Calculated properties

Cl1 K1 O2 Se1 in P21/m
functional: r2SCAN shifted to the HSE06 gap
Abbe number: 6.4

C30H24N4 in P-1
functional: r2SCAN+rVV10 shifted to the HSE06 gap
Abbe number: 5.3

C24H26N2O2Si2 in P-1
functional: r2SCAN+rVV10 shifted to the HSE06 gap
Abbe number: 8.1

C32H30S2 in P-1
functional: r2SCAN+rVV10 shifted to the HSE06 gap
Abbe number: 5.1

C6H5N2O6Rb in P21/c
functional: r2SCAN+rVV10 shifted to the HSE06 gap
Abbe number: 4.6

Ca1 F5 Pd1 in C2/c
functional: r2SCAN shifted to the HSE06 gap
Abbe number: 6.3

C10H5F3N4S in P-1
functional: r2SCAN+rVV10 shifted to the HSE06 gap
Abbe number: 9.6

C18H20N4O4 in P1
functional: r2SCAN+rVV10 shifted to the HSE06 gap
Abbe number: 6.8

dicalcium cuprate in Immm
functional: r2SCAN shifted to the HSE06 gap
Abbe number: 12

C26H18Cl6N2O2 in P-1
functional: r2SCAN+rVV10 shifted to the HSE06 gap
Abbe number: 3.6

B2 F8 Na1 in C2/m
functional: r2SCAN+rVV10 shifted to the HSE06 gap
Abbe number: 5.8

C11H9BrO4 in P21
functional: r2SCAN+rVV10 shifted to the HSE06 gap
Abbe number: 5.8

C16H22CdN4O8 in P-1
functional: r2SCAN+rVV10 shifted to the HSE06 gap
Abbe number: 12

C19H16F4O in P-1
functional: r2SCAN+rVV10 shifted to the HSE06 gap
Abbe number: 10

Br1 I1 K1 in C2/m
functional: r2SCAN+rVV10 shifted to the HSE06 gap
Abbe number: 7.6

C16H9NO2S in P-1
functional: r2SCAN+rVV10 shifted to the HSE06 gap
Abbe number: 7.9